Calculated properties

At the PBEsol on HSE06 geometries level, a nearest-neighbor Hf_Si–O_i pair in α-quartz silica (charge -1, spin 1/2, about C1 symmetry, nucleus: O with 1 Si at 1.79 Å, 1 Hf at 2.04 Å and 1 O at 2.05 Å, part of the defect and with the most spin) shows an isotropic ¹⁷O hyperfine coupling a of -17.3 MHz, an axial ¹⁷O hyperfine coupling b (A∥ = a + 2b) of -85.8 MHz, a quadrupole coupling eQVzz/h of ¹⁷O of -7.21 MHz and a net spin on the atom (in its Voronoi cell) of 0.533 electrons.